First-principles data

HSE06 predicts that MgZn$_3$Se$_4$ in No. 25 has a computed energy band gap of 2.66 eV.
r²SCAN gives RbNaNb$_2$O$_6$ in No. 6 (remark: doubtful: the cell's symmetry or starting geometry may have kept it from a lower structure) a computed energy band gap of 2.08 eV.
HSE06 predicts that NiPtAg2O4 in P2/m (-3% uniaxial strain along [010]) has a computed energy band gap of 1.83 eV.
HSE06+D3 predicts that Mo2WSe6 in Cm has a computed energy band gap of 1.54 eV.
HISS+SOC predicts that HfNiCuIn in No. 216 (-3% biaxial strain in the (001) plane) has a computed energy band gap of 0.00 eV.
BEEF-vdW gives CaAg$_2$Ga$_4$ in No. 139 a computed energy band gap of 0.00 eV.
rev-vdW-DF2 predicts that Na$_3$Ag$_2$AuF$_6$ in No. 12 (-1.6% biaxial strain in the (001) plane) has a computed energy band gap of 1.89 eV.
PBEsol predicts that BeCd6SeTe6 in R3m has a computed energy band gap of 0.55 eV.
r2SCANh predicts that ZnHg$_2$SSe$_2$ in No. 36 has a computed energy band gap of 0.80 eV.
HSE06 predicts that MgZn$_5$S$_2$Se$_2$Te$_2$ in No. 5 has a computed energy band gap of 2.14 eV.
HSE12s+SOC predicts that PtAgIn$_6$ in No. 187 has a computed energy band gap of 0.00 eV.
DD-r2SCANH gives K$_2$InBiCl$_6$ in No. 146 (+3.38% shear strain between [11-20] and [0001]) a computed energy band gap of 4.14 eV.
rVV10+SOC gives AuCu I (+1% uniaxial strain along [110]) a computed energy band gap of 0.00 eV.
PBEsol predicts that Hf$_4$Si$_3$Ge in No. 6 (on the lattice of Pt4Si3Ge) has a computed energy band gap of 0.00 eV.
HSE06 predicts that GeSi$_3$ in No. 122 (-1.5% uniaxial strain along [100]) has a computed energy band gap of 0.88 eV.
LDA predicts that ZrGeO4 in I41/a (+4.5% biaxial strain in the (001) plane, other dimensions held) has a computed energy band gap of 3.20 eV.
WC gives SrZnCdF$_6$ in No. 149 a computed energy band gap of 4.37 eV.
DD-RSH-CAM gives TlGaCl$_6$ in No. 148 a computed energy band gap of 3.04 eV.
PBEsol+DMFT predicts that rhombohedral BiFeO$_3$ (-2% biaxial strain in the (0001) plane) has a computed energy band gap of 2.94 eV.
HSE06 predicts that Hf$_6$PtAl$_2$ in No. 189 (-1% biaxial strain in the (11-20) plane) has a computed energy band gap of 0.00 eV.
HSE06 predicts that CdZn$_3$W$_4$O$_{16}$ in No. 3 has a computed energy band gap of 4.41 eV.
r²SCAN gives Sc$_2$AsTe in No. 194 a computed energy band gap of 0.00 eV.
HSE06 gives Pd$_3$AuZn$_4$ in No. 123 a computed energy band gap of 0.00 eV.
HSE06 gives HfZrGa in No. 194 a computed energy band gap of 0.00 eV.
LDA gives SnTe in Pnma (at 4 GPa) a computed energy band gap of 0.00 eV. When SnTe (Fm-3m) at ambient pressure is measured, the band gap is 0.18 eV.
sX-LDA gives Rb$_2$AuI in No. 160 a computed energy band gap of 2.61 eV.
HSE12 gives ScGa$_2$Al$_2$N$_5$ in No. 160 a computed energy band gap of 4.22 eV.
HSE06 gives LaTaSbO in No. 129 a computed energy band gap of 0.00 eV.
rVV10 gives PtMnS4 in P2/m (remark: not the ground state) a computed energy band gap of 0.00 eV.
HSEsol predicts that ZrTiTa2Si2 in I4mm has a computed energy band gap of 0.00 eV.
r2SCAN+SOC predicts that PdF$_3$ in No. 167 (+1.8% shear strain between [1-100] and [11-20]) has a computed energy band gap of 0.00 eV.
HSE12 predicts that NbCoPdSi2 in I-4m2 has a computed energy band gap of 0.00 eV.